r2SCAN meta-GGA predicts that tetragonal InIr2Ti2 (P4/mbm, tetragonal) has a unscreened plasma energy of free electrons of 3.78 eV, a least unscreened plasma energy over polarisations of 3.30 eV, a lowest plasmon of 13.00 eV, a sunlight absorbed by an opaque piece of 43 %, a daylight through a 10 nm film of 14 % and a width of hyperbolic range of 0.00 eV.
r²SCAN + SOC predicts that rhombohedral B2CrO6Zn (R-3, rhombohedral) has a magnetic anisotropy constant of -0.46 MJ/m³, a magnetic anisotropy energy of -0.25 meV per magnetic atom and a spin magnetisation of 0.26 T.
r2SCAN meta-GGA gives Hf2Nb4Al3C3 (C2/c) an electrons per atom (filled shells, C 2p) of 3.2 and a band centre from the Fermi level (filled shells, C 2p) of -4.30 eV.
r²SCAN+U gives cubic AgLa7Mn8O24 (Pm-3m, cubic) a field gradient Vzz (Ag) of 0.00 ×10²¹ V/m², a field gradient Vzz (Mn) of 0.44 ×10²¹ V/m², a field gradient's asymmetry (Mn) of 0.00, a quadrupole coupling size (Mn) of 3.53 MHz and a highest NQR line (Mn) of 1.06 MHz.
r²SCAN+U shifted to the HSE06 gap gives monoclinic Cr4FeMgO8 (Cm, monoclinic) a refractive index at long wavelengths of 2.11, an electronic permittivity of 4.45, a refractive index at 589 nm of 2.18, a Abbe number of 17, an onset of direct absorption at 1 per μm of 2.86 eV and a calculated onset above band gap of 0.05 eV.
r²SCAN+rVV10 gives triclinic C7H6O4 (P-1, triclinic) a mean electron effective mass of 2.70 m_e.
r2SCAN meta-GGA gives orthorhombic Ag3PdSr4 (Pmm2, orthorhombic) a states at the Fermi level of 0.51 per eV per atom.
r2SCAN meta-GGA predicts that HfPt6Sb (P4/mmm) has a unscreened plasma energy of free electrons of 2.76 eV, a least unscreened plasma energy over polarisations of 1.97 eV, a lowest plasmon of 13.28 eV, a sunlight absorbed by an opaque piece of 45 %, a daylight through a 10 nm film of 14 % and a width of hyperbolic range of 0.00 eV.